Calculated properties

At the PBEsol level, cubic Co (cobalt) [Fm-3m] (shear plane (111), shear direction [-1-12], remaining stresses zero) (remark: not checked against measurements; approximate; only a few wavevectors were tested) shows a σ_true at first loss of stability (by phonon softening) of 15.1 GPa and an engineering shear strain at which the crystal first becomes unstable of 15.1 %.
According to PBEsol, the (11-22)[1-100] symmetric tilt grain boundary in hcp Ru (pulled along its normal at 0 K with the lateral lattice held, 44-site bicrystal 4.7 Å across at its narrowest with boundaries 13 Å apart, 450 eV cutoff, strain counted from the clean bicrystal's length, tension positive) (remark: not fully relaxed) has a normal stress at 21% strain of 28.3 GPa.
At the B3LYP-D4/C-PCM level, the Si–Si bond-breaking reaction of NH4⁺/F⁻ with SiH(OH)2-SiH3, a cluster model for silicon, in water (associative reaction path, 1 M etchant as a preformed complex, 3 added explicit waters) (remark: this method missed its lab check) shows a G(top) − G(bottom) at 25 °C for the two points that set the ωB97M-V barrier of 66.6 kJ/mol.
At the r2SCAN+rVV10 level, the reaction Ga(C2H5)2* → GaC2H5* + H* + C2H4(g) (β-hydride elimination; the group's β H atom goes to a surface Ge atom that is three or more bonds from its site) at the two atoms of one dimer (Ge-Ga(C2H5)2 and Ge-H) on Ge-capped Si(001)-(2×1) surface, otherwise clean (simulation cell of area 2.36 nm²) (remark: its k-points omit Γ, so the gap may be too wide; the surface rearranged as it relaxed) shows a position of the slab's highest filled level on the vacuum scale prior to the reaction step of -5.07 eV, a slab ε_LUMO referenced to the vacuum level (before reaction) of -4.19 eV and an energy of the slab's highest occupied state with respect to vacuum after reaction and desorption of any gaseous byproduct of -5.11 eV.